First-principles data

DFT-r2SCAN predicts that Cd3Zr in #221 has an optical dielectric constant (real part, 633 nm) of 1.8 and an imaginary part of the dielectric constant at a wavelength of 633 nm of 12.

DFT-r2SCAN predicts that HfSiSe in #129 has an optical dielectric constant (real part, 633 nm) of 7.7 and an imaginary part of the dielectric constant at a wavelength of 633 nm of 7.1.

DFT-r2SCAN predicts that CaY2GaO in P4/mmm has an optical dielectric constant (real part, 633 nm) of 0.07 and an imaginary part of the dielectric constant at a wavelength of 633 nm of 22.

DFT-r2SCAN predicts that Ga3Cu4MgCa2 in #115 has an optical dielectric constant (real part, 633 nm) of -13 and an imaginary part of the dielectric constant at a wavelength of 633 nm of 9.6.

DFT-r2SCAN gives Ba2Mg2Al15 in R-3m an optical dielectric constant (real part, 633 nm) of -25 and an imaginary part of the dielectric constant at a wavelength of 633 nm of 29.

DFT-r2SCAN predicts that Zn2Ni5Si in #139 has an optical dielectric constant (real part, 633 nm) of -8.9 and an imaginary part of the dielectric constant at a wavelength of 633 nm of 17.

DFT-r2SCAN predicts that ZnNiLa in #62 has an optical dielectric constant (real part, 633 nm) of -2.2 and an imaginary part of the dielectric constant at a wavelength of 633 nm of 22.

DFT-r2SCAN gives LaPtSn3 in P21/m an optical dielectric constant (real part, 633 nm) of -0.41 and an imaginary part of the dielectric constant at a wavelength of 633 nm of 29.

DFT-r2SCAN gives Al3PdZr3Si2 in #189 an optical dielectric constant (real part, 633 nm) of 4.5 and an imaginary part of the dielectric constant at a wavelength of 633 nm of 25.

DFT-r2SCAN predicts that ordered Hf0.5Ti0.5As in #164 has an optical dielectric constant (real part, 633 nm) of 0.94 and an imaginary part of the dielectric constant at a wavelength of 633 nm of 16.

DFT-r2SCAN predicts that Zn3Rh4W in #123 has an optical dielectric constant (real part, 633 nm) of 16 and an imaginary part of the dielectric constant at a wavelength of 633 nm of 27.

DFT-r2SCAN predicts that In6Pd2Mg in #12 has an optical dielectric constant (real part, 633 nm) of -20 and an imaginary part of the dielectric constant at a wavelength of 633 nm of 25.

DFT-r2SCAN gives CuPtNbMg in #216 an optical dielectric constant (real part, 633 nm) of -6.1 and an imaginary part of the dielectric constant at a wavelength of 633 nm of 24.

DFT-r2SCAN predicts that PdSc3 in #71 has an optical dielectric constant (real part, 633 nm) of -3.4 and an imaginary part of the dielectric constant at a wavelength of 633 nm of 15.

DFT-r2SCAN predicts that Ti6ZnN4 in #63 has an optical dielectric constant (real part, 633 nm) of -2.5 and an imaginary part of the dielectric constant at a wavelength of 633 nm of 21.

DFT-r2SCAN gives Nb4In2CN in P-3m1 an optical dielectric constant (real part, 633 nm) of 5.6 and an imaginary part of the dielectric constant at a wavelength of 633 nm of 18.

DFT-r2SCAN predicts that PdIrBaGe2 in #119 has an optical dielectric constant (real part, 633 nm) of -3.4 and an imaginary part of the dielectric constant at a wavelength of 633 nm of 13.

DFT-r2SCAN predicts that GaRh2La2 in #64 has an optical dielectric constant (real part, 633 nm) of 1.7 and an imaginary part of the dielectric constant at a wavelength of 633 nm of 21.

DFT-r2SCAN gives Pd3CdH in Pm-3m an optical dielectric constant (real part, 633 nm) of -0.94 and an imaginary part of the dielectric constant at a wavelength of 633 nm of 18.

r²SCAN+rVV10 gives InAg2SrSe4 in #121 an optical dielectric constant (real part, 633 nm) of 8.5 and an imaginary part of the dielectric constant at a wavelength of 633 nm of 1.9.

DFT-r2SCAN predicts that Zr4AgIn5 in P4/mmm has an optical dielectric constant (real part, 633 nm) of 4.0 and an imaginary part of the dielectric constant at a wavelength of 633 nm of 20.

DFT-r2SCAN gives AgMg11Sr in #12 an optical dielectric constant (real part, 633 nm) of -23 and an imaginary part of the dielectric constant at a wavelength of 633 nm of 15.

DFT-r2SCAN predicts that AuCuPtMg in #47 has an optical dielectric constant (real part, 633 nm) of -8.4 and an imaginary part of the dielectric constant at a wavelength of 633 nm of 20.

DFT-r2SCAN gives SnAs3 in #166 an optical dielectric constant (real part, 633 nm) of 11 and an imaginary part of the dielectric constant at a wavelength of 633 nm of 18.

DFT-r2SCAN predicts that Ag2RhMg8 in #71 has an optical dielectric constant (real part, 633 nm) of -4.8 and an imaginary part of the dielectric constant at a wavelength of 633 nm of 17.

DFT-r2SCAN gives Al7CuY2 in #99 an optical dielectric constant (real part, 633 nm) of -1.8 and an imaginary part of the dielectric constant at a wavelength of 633 nm of 31.

DFT-r2SCAN gives In2La in #191 an optical dielectric constant (real part, 633 nm) of -5.0 and an imaginary part of the dielectric constant at a wavelength of 633 nm of 20.

DFT-r2SCAN predicts that Ni4CuN in C2/c has an optical dielectric constant (real part, 633 nm) of -4.2 and an imaginary part of the dielectric constant at a wavelength of 633 nm of 19.

DFT-r2SCAN predicts that Co2MnCr in #139 has an optical dielectric constant (real part, 633 nm) of 7.5 and an imaginary part of the dielectric constant at a wavelength of 633 nm of 34.

DFT-r2SCAN predicts that ScBiSbO6 in #163 has an optical dielectric constant (real part, 633 nm) of 4.9 and an imaginary part of the dielectric constant at a wavelength of 633 nm of 1.9.

DFT-r2SCAN gives IrNiTe6 in #148 an optical dielectric constant (real part, 633 nm) of -9.2 and an imaginary part of the dielectric constant at a wavelength of 633 nm of 26.

DFT-r2SCAN gives Ir3NiGe4 in #6 an optical dielectric constant (real part, 633 nm) of 7.2 and an imaginary part of the dielectric constant at a wavelength of 633 nm of 16.